| compound | symmetry | method | E_form [eV/atom] |
|---|---|---|---|
| IO5Pr | C2/c | DFT (r2SCAN) | -1.56 |
| Ca4IrO6 | R-3c | r2SCAN+rVV10 | -2.65 |